| Formula | Space group | System | Theory | Remark | Defect formation energy [eV] |
|---|---|---|---|---|---|
| ZnRh2Mg2 | P4/mbm, No. 127 | neutral Mg self-interstitial (Mg_{i}), 40-atom host supercell, chemical potentials taken from the elemental phases | SevenNet-l3i5 (machine-learned potential) | - | -0.2 |
| AuFrSe | Cmcm, No. 63 | neutral Au self-interstitial (Au_{i}), 24-atom host supercell, chemical potentials taken from the elemental phases | PET-MAD-S 1.6+D3(BJ) (machine-learned potential) | doubtful: it relaxed to a cell whose proportions differ from the given one's by over 8% | 1.5 |
| Sc2CsF7 | Cmmm, No. 65 | neutral F self-interstitial (F_{i}), 30-atom host supercell, chemical potentials taken from the elemental phases | r2SCAN | - | 0.3 |
| TiPdNi4 | F-43m | neutral Pd-on-Ti antisite, 24-atom cell, from the pure elements | OFR2 | doubtful: it includes the strain energy of another functional's geometry | 2.4 |
| CdAl2SnO6 | R3 | neutral Cd-on-Al antisite (site 1 of 2), 40-atom cell, from the pure elements | PBEsol | - | 7.4 |
| Co4FeNb | F-43m, No. 216 | neutral Co-on-Fe antisite defect (Co_{Fe}), 24-atom host supercell, chemical potentials taken from the elemental phases | PBEsol | - | 0.1 |
| IrFeCaP2 | I-4m2, No. 119 | neutral Ir monovacancy (V_{Ir}), 25-atom host supercell, chemical potentials taken from the elemental phases | PET-OMat-S (machine-learned potential) | - | 0.8 |
| BaSr2O | Fd-3m | neutral Sr vacancy, 32-atom cell, from the pure elements | PBEsol | doubtful | 0.3 |
| GaSc6YN8 | Pmm2, No. 25 | neutral Sc monovacancy (V_{Sc}) (site 5 of 6), 32-atom host supercell, chemical potentials taken from the elemental phases | PBEsol | doubtful | 9.5 |
| SnGe5Si8 | Cm | neutral Si vacancy (site 5 of 8), 28-atom cell, from the pure elements | HSE06 | doubtful: it includes the strain energy of another functional's geometry | 2.2 |
| ordered Sc0.25In0.25Al0.5N | P3m1, No. 156 | neutral Li in an interstitial position (Li_{i}), 32-atom host supercell, chemical potentials taken from the elemental phases | r2SCAN | - | 1.5 |
| ordered ZnSe0.125Te0.875 | Cm, No. 8 | neutral Zn monovacancy (V_{Zn}) (site 2 of 6), 32-atom host supercell, chemical potentials taken from the elemental phases | SevenNet-0+D3(BJ) (machine-learned potential) | - | 1.5 |